First-principles data

r²SCAN predicts that monoclinic MgZr2Zn (Cm) has a real part of the relative permittivity at 633 nm of -0.55 and an absorptive part ε2 of the complex permittivity for 633 nm light of 24.
r²SCAN gives rhombohedral Cu3(PO4)F3 (R3) an enthalpy of formation of -1.61 eV/atom.
r²SCAN predicts that tetragonal PaCo3P (I4mm) has a density of states at the Fermi level with spin-orbit coupling of 0.54 per eV per atom.
r²SCAN predicts that tetragonal Ti4FeCo5 (P4/mmm) has a mean Bader charge on titanium atoms of 1.33 e, a mean Bader charge on iron atoms of 0.20 e and a mean Bader charge on cobalt atoms of -1.10 e.
r²SCAN predicts that rhombohedral SrBiO3 (R-3) has a Bi 6s orbital occupancy per atom of 1.5, a bismuth 6s band centre (filled states only, Fermi level at zero) of -9.29 eV, a Bi 6p orbital occupancy per atom of 1.2, a bismuth 6p band centre (filled states only, Fermi level at zero) of -4.82 eV, an O 2p orbital occupancy per atom of 5.1 and an oxygen 2p band centre (filled states only, Fermi level at zero) of -3.17 eV.
r²SCAN predicts that hexagonal CaAuAl (P-62m) has a real part of the relative permittivity at 633 nm of -3.5 and an absorptive part ε2 of the complex permittivity for 633 nm light of 11.
r²SCAN gives tetragonal Ta4NbRu3 (P4/mmm) a ρλ along the worst axis of 14.7 ×10⁻¹⁶ Ω m².
r²SCAN predicts that Sc3Au4Al7 (C2/m) has an imaginary dielectric function ε2 (interband only) at 3 eV of 16 and an imaginary dielectric function ε2 (interband only) at 5 eV of 8.5.